{"compound": "Hf2NiSi2 (010)", "space_group": "C2/m, No. 12", "system": "5.8 Å film", "method": "DFT (PBEsol)", "γ_surf [J/m^2]": 2.62}